CrW3Sb8 (P422) by PBEsol (remark: not the ground state) -> bulk modulus 119 GPa
Tl4As3Bi (P-43m) by PBEsol -> bulk modulus 41 GPa
CuInSTe (I212121, #24) by PET-MAD-S 1.6 (machine-learned potential) -> bulk modulus 57 GPa
InGaSb2O8 (P-1) by MACE-MPA-0 (machine-learned potential) -> bulk modulus 166 GPa
BaMg2As2 (I4/mmm, #139) by r2SCAN -> bulk modulus 45 GPa
Sr2CaS3 (P-3m1, #164) by PBEsol -> bulk modulus 56 GPa
SnPb2SSe2 (P-3m1, #164) by PET-OMAD-S (machine-learned potential) -> bulk modulus 50 GPa
ZrNi2Cu (I4/mmm, #139) by MACE-MPA-0 (machine-learned potential) -> bulk modulus 156 GPa
Sr2AgSi (Amm2, #38) by MACE-MPA-0 (machine-learned potential) (remark: doubtful: it relaxed to a cell whose proportions differ from the given one's by over 8%) -> bulk modulus 34 GPa
PtRhAl2 (I4/mmm, #139) by PBEsol -> bulk modulus 209 GPa
MgHgZn2TeSe3 (Cm, #8) by SevenNet-0 (machine-learned potential) -> bulk modulus 46 GPa
Zr3Ir2AgAl3 (P-62m) by PBEsol -> bulk modulus 159 GPa
CsAuMgTe2 (Cmme, #67) by MACE-MPA-0 (machine-learned potential) -> bulk modulus 17 GPa
Zr3TiC (Pm-3m) by HSEsol+SOC -> bulk modulus 144 GPa
Ca2TiO4 (Pbam, #55) by rigid-ion Morse (force field) -> bulk modulus 140 GPa
Ti2SSeTe2 (P3m1, #156) by rVV10 -> bulk modulus 34 GPa